Calculated properties

Within r2SCAN+rVV10 with independent particles and G0W0's gap, Rb2Ac2SeS3 in Pm (gap: G0W0, wavelength: 589, thickness: 500) is found to have an ε∞ (IPA) of 4.03.
Within r2SCAN with independent particles and G0W0's gap, Ba(NH2)2 in C2/m (gap: G0W0, wavelength: 589, thickness: 500) is found to have an ε∞ (IPA) of 2.66.
Within r2SCAN+rVV10 with independent particles and HSE06's gap, VCaLi3N3 in No. 12 (gap: HSE06, wavelength: 589, thickness: 500) is found to have an ε∞ (IPA) of 6.71.